Calculated properties

PBEsol on HSE06 geometries gives In on Ga's site next to a vacancy of N in wurtzite GaN (P63mc) (charge +2, spin 1/2, about Cs symmetry, nucleus: Ga with 3 N at 1.88 to 1.89 Å, 3.32 Å from the atom with the most spin, mean of 2 alike) (remark: rough, as it's sensitive to the k-mesh; the isotropic part lacks core polarization) a ⁶⁹Ga isotropic hyperfine coupling of 17.8 MHz and an axial hyperfine coupling constant b of ⁶⁹Ga (with A∥ = a + 2b) of 19.1 MHz.
HSE06 hybrid DFT gives a sulfur substitutional on oxygen complexed with an iron substitutional on gallium in monoclinic gallium sesquioxide (charge +2, spin 5/2, on the O site with 3 Ga at a mean 1.91 Å and the Ga site with 6 O at a mean 2.00 Å, about C1 symmetry, nucleus: Ga with 4 O at 1.84 to 1.86 Å, 3.37 Å from the atom with the most spin) (remark: the isotropic part lacks core polarization) a ⁶⁹Ga isotropic hyperfine coupling of 6.86 MHz and an axial hyperfine coupling constant b of ⁶⁹Ga (with A∥ = a + 2b) of 0.86 MHz.